Computed values

amorphous WO3 with 4.1 OH per nm² (a model of tungsten's native oxide) versus methylated amorphous SiO2 (a model of SiOCH), with 2.8 Si-CH3 and 1.4 OH per nm², initial uptake of bis(ethylcyclopentadienyl)ruthenium after the inhibitor trimethoxy(propyl)silane (100 Pa; a layer with a one-molecule gap in each cell wherever it stays), 10 Pa precursor partial pressure by transition-state theory on rev-vdW-DF2//r2SCAN+rVV10 (no better than guessing on published processes) (remark: this method missed its lab check on sticking probabilities; first steps on ideal surfaces, not a film's selectivity; one patch of a glass that a learned potential made; the limits are for a further step that takes 1 s or no time; the slab may have a lower form; this approach missed its lab check on selectivity; uptake on SiOCH may be too high; uptake on oxidised W is rough) -> lower bound of log10 of the oxidized-W-to-SiOCH uptake-rate ratio at 150 °C 7.7, upper bound of the log10 uptake-rate ratio of oxidised W to SiOCH at 150 °C 10.6